We ran r2SCAN on the (11-20) surface of CaCuP (P63/mmc) (8.0 Å film) and found that its surface energy is 1.19 J/m2.